Calculated properties

We ran HSE06 on r2SCAN geometries on a Ga atom (bonded to 4 O at 1.81 to 1.89 Å) (the 2nd highest in coupling of 3 such) in low-density non-crystalline InGaZnO4 (mass density 5.24 g/cm³) (non-defective cell, melt-quench realization 1) (remark: such values missed their lab check; a learned potential made the glass) and found that its ⁷¹Ga NMR quadrupolar coupling parameter C_Q is 14.5 MHz.